DFT results

Within r2SCAN, IrNiS<sub>4</sub> (P2<sub>1</sub>/c) is found to have an average atomic basin volume of nickel from Bader analysis of 10.3 Å^3, an average atomic basin volume of iridium from Bader analysis of 15.2 Å^3 and an average atomic basin volume of sulfur from Bader analysis of 16.8 Å^3.